DFT results

crystal; case; theory; remark; result
rutile TiO₂/SnO₂ (001) superlattice; 5 and 1 cation planes in turn, stress-free, space group Cmcm; r²SCAN+rVV10; "not checked against measurements; the rutile cell can't hold a distortion that may lower it"; "mean bond distance around Ti 1.956 Å; length of the shortest bond to any titanium atom 1.897 Å; effective co-ordination number of titanium 5.9; max. Ti displacement from ideal site 0.10 Å; mean bond distance around Sn 2.048 Å; length of the shortest bond to any tin atom 2.040 Å"
bare W(110) slab; "reaction [C8H20NSi]* + Hf(NMe2)4 → NMe2* + [C8H20NSi]Hf(NMe2)3* (Hf(NMe2)4 = tetrakis(dimethylamido)hafnium) at a full inhibitor layer of butyl(dimethylamino)dimethylsilane (bound by SiMe2(nBu)(NMe2) → SiC8H20N* + ½ H2; 2.0 per nm²), less one molecule per cell,, 1.48 nm² supercell"; r²SCAN+rVV10; an unconfirmed saddle; "qB(reacting W, TS) from Bader charge analysis 0.26 e; qB(reacting Hf, TS) from Bader charge analysis 2.39 e"
adsorbed MoI₂ on Mo(111); -; rev-vdW-DF2; -; "Bader charge on the adsorbate (net) -0.80 e; work-function difference between the surface with and without the adsorbate, one adsorbate per 1.2 nm² -0.10 eV; highest harmonic wavenumber of the adsorbate 210 cm⁻¹"
adsorbed layer of iodine atoms on the Si termination of hexagonal-phase MoSi₂(101̄1); surface cell area 1.07 nm²; RPBE//rev-vdW-DF2; not checked against measurements; mean energy of formation per adsorbate from I2(g) at 5.6 per nm² -0.75 eV
amorphous InGaZnO₄ generated with a cooling rate of 270 K/ps; "Ga atom (bonded to 4 O; 2.49 Å from the defect) at interstitial H (charge -1; as a hydroxyl; nearest metals Ga at 2.5 Å, Zn at 2.6 Å, Ga at 2.6 Å, In at 2.8 Å and Ga at 3.0 Å)"; r2SCAN; "not checked against measurements; a learned potential made the glass; metals trap two of the electrons, and in HSE06 such forms are almost never as stable as charge +1; includes a lasting rearrangement of the glass; without the cell's charged background, about 0.2 eV higher per unit of positive charge; with the core hole its sign may differ"; "initial-state ΔBE(Ga 1s) vs. the Ga mean in the defect-free film 0.50 eV; initial-state contribution to the Ga 1s binding energy shift, referenced to the same atom with no defect present 0.45 eV"
substitutional defect Te_W in an unsupported 2H-WTe₂ sheet one monolayer thick; -; rev-vdW-DF2; -; q at EF = E_VBM + Eg/2 0.00 e
amorphous oxide of In and Ga in the atomic ratio 1:1; "O vacancy (charge +1; the missing O was bonded to 3 In; nearest metals In at 2.0 Å, In at 2.1 Å, In at 2.5 Å, Ga at 3.4 Å and In at 3.4 Å)"; LAK on r²SCAN geometries; "not checked against measurements; a learned potential made the glass; this form is never the stable one in HSE06"; "root-mean-square width of the entire electron spin resonance spectrum arising from indium, gallium and hydrogen hyperfine interactions 402.1 mT; overall ESR hyperfine broadening from In, Ga and H nuclei (standard deviation σ, single dominant nucleus excluded) 46.3 mT; fractional spin participation ratio in a supercell of approximately 180 atoms 0.037"
amorphous oxide of Ga and Zn in the atomic ratio 1:1; Ga atom (bonded to 4 O at 1.84 to 1.89 Å) (the lower in coupling of 2 such), quenched structure 2, no defects; r²SCAN with semicore states; "such values missed their lab check; a learned potential made the glass"; ⁷¹Ga quadrupolar coupling constant C_Q -18.2 MHz